Simulation summary

| crystal | symmetry | case | functional | remark | result |
|---|---|---|---|---|---|
| CH3C(CH3)N* → CH3C(CH2)N* + H* on the Al-terminated NiAl(100) surface | - | - | optB88-vdW//rev-vdW-DF2 | the same calculation in rev-vdW-DF2 missed its lab check | activation energy from the adsorbed reactant 0.89 eV |
| H_i in a supercell of m-HfO2(010) between Mo(110) electrode slabs | - | 3.5 Å from the electrode's outer plane at interface 1, in the monoclinic HfO2, 9.4×10¹³ per cm² | DFT (r2SCAN) | one site in one model; the defect moves or rebonds away from this site; only its sign was checked against measurements | ΔΦB,n (> 0 when the effective work function increases) -0.08 eV |
| α-Al2O3 | R-3c | Cl on O's site next to Zr on Al's site, charge +1, spin 1/2, about C1 symmetry, nucleus: O with 3 Al at 1.83 to 1.95 Å and 1 Zr at 2.09 Å, 2.09 Å from the atom with the most spin | DD-PBE0 on HSE06 geometries | - | ¹⁷O isotropic hyperfine coupling constant -5.16 MHz; electron–nuclear dipolar coupling constant T for ¹⁷O (A∥ = A_iso + 2T) -5.61 MHz; ¹⁷O quadrupole coupling constant -2.59 MHz; net spin within the atom's Voronoi cell 0.059 electrons |
| the gas-phase protolysis SiH2ClOH + H2O → SiH2(OH)2 + HCl | - | - | transition-state theory with Eckart tunneling on ωB97M-V//ωB97X-D3(BJ) | this method missed its lab check on rates | common logarithm of the high-pressure limiting rate coefficient in cm³ molecule⁻¹ s⁻¹ at 100 °C -23.4; common logarithm of the high-pressure limiting rate coefficient in cm³ molecule⁻¹ s⁻¹ at 200 °C -21.4; common logarithm of the high-pressure limiting rate coefficient in cm³ molecule⁻¹ s⁻¹ at 300 °C -20.1; common logarithm of the high-pressure limiting rate coefficient in cm³ molecule⁻¹ s⁻¹ at 400 °C -19.2 |
| amorphous gallium zinc oxide with an atomic Ga:Zn ratio of 1:5 | - | Zn atom (neighbours O at 1.97, 1.98 and 2.00 Å; H at 1.68 Å; nearest metal Ga at 3.12 Å; 1.68 Å from the defect) at an O vacancy holding one H (charge +1; as H on metal; the missing O was bonded to 1 Ga and 3 Zn; nearest metals Zn at 1.7 Å, Zn at 2.1 Å, Zn at 2.2 Å, Ga at 3.0 Å and Zn at 3.4 Å) | LAK ΔSCF on r2SCAN geometries | not checked against measurements; a learned potential made the glass; without the cell's charged background, about 0.2 eV higher per unit of positive charge | Zn 2p XPS binding energy shift vs. the mean over Zn atoms in the defect-free film 0.23 eV |
| Ge-doped polar orthorhombic Hf0.75Zr0.25O2 (Pca2₁) with Ge on 3.12% of cation sites | - | stress-free, one quasi-random Hf23Zr8GeO64 cell, single domain, axis 1 the long one and 3 along the polarization as counted from fluorite | DFT (LDA) | not checked against measurements | elastic stiffness constant C44 91 GPa; elastic stiffness constant C55 92 GPa; elastic stiffness constant C66 133 GPa |
| adsorbed 4-atom Zn cluster on hydroxylated monoclinic-phase HfO2(-111) carrying 2.3 terminal and 2.3 bridging OH per nm² | - | lowest form found, unreacted with the surface | r2SCAN+rVV10 | this method missed its lab check | Eb/n relative to isolated adatoms (positive = attractive) 0.20 eV; energy to remove one atom from the cluster as an isolated adatom 0.56 eV; E_form per atom (vs. bulk metal) 1.01 eV; per-atom atomization energy of the supported cluster, to free atoms and the bare surface 0.67 eV; energy to split into supported clusters of 2 and 2 atoms 0.61 eV |
| amorphous indium gallium oxide with an atomic In:Ga ratio of 1:1 | - | Ga atom (bonded to 4 O; to 5 O without the defect; 2.23 Å from the defect) at an O vacancy (charge +2; the missing O was bonded to 1 In and 3 Ga; nearest metals Ga at 2.2 Å, Ga at 2.3 Å, Ga at 2.3 Å, In at 2.7 Å and Ga at 3.0 Å) | LAK on r2SCAN geometries | such values missed their lab check; a learned potential made the glass | gallium-71 quadrupolar coupling C_Q -15.9 MHz |
| Ni(tmeda)Cl adsorbed on Al-terminated Ni2Al3(10-11) | - | tmeda: tetramethylethylenediamine | r2SCAN+rVV10//rev-vdW-DF2 | the same calculation in rev-vdW-DF2 missed its lab check | ΔEf (vs. Ni(s), CH4(g), NH3(g), HCl(g), H2(g)) 2.16 eV |
| reaction TiCl4(g) + 11/6 (CH3)2NNH2(g) → TiN(s) + 11/6 CH3NCH2(g) + 1/6 N2(g) + 4 HCl(g) + 1/2 NH3(g) | - | - | rev-vdW-DF2 | this method missed its lab check, putting depositions too far uphill | ZPE-uncorrected reaction energy (electronic energies only) 1.58 eV; reaction free energy at 200 °C with each gas at 1 bar -1.43 eV; reaction free energy at 300 °C with each gas at 1 bar -1.93 eV; reaction free energy at 400 °C with each gas at 1 bar -2.45 eV |
| borophosphosilicate glass with three B and two P to 14 Si (modelled as Si28B6P4O75) | - | reaction Si-O + HCl → Si-Cl + H-O of one molecule with one Si-O bond, at one 1.6 Å bond picked as typical, with the attacked Si bonded to 4 O, and the leaving O to 2 Si at an angle of 138° to the bond | r2SCAN+rVV10 | barely checked against measurements; the glass is a bond-switching model; probably about 0.2 eV too low, to judge by coupled cluster on molecules; the attacked bond doesn't fully break | relative TS energy ΔETS (w.r.t. the gas-phase reactant and guest-free glass) 1.54 eV; barrier height from the molecule's lowest-energy configuration adjacent to the bond 2.00 eV |
| gaseous CoCp(CO)(OH2) | - | name: aqua(carbonyl)(cyclopentadienyl)cobalt | binary-encounter-Bethe (BEB) theory on G0W0 levels//ωB97X-D3(BJ) | not checked against measurements; a ground state's spin is unsure | electron-impact total ionization cross section (TICS) at 50 eV 20.3 Å²; electron-impact total ionization cross section (TICS) at 70 eV 22.0 Å²; electron-impact total ionization cross section (TICS) at 100 eV 22.1 Å²; electron-impact total ionization cross section (TICS) at 200 eV 18.7 Å²; electron-impact total ionization cross section (TICS) at 500 eV 11.7 Å²; electron-impact total ionization cross section (TICS) at 1000 eV 7.28 Å² |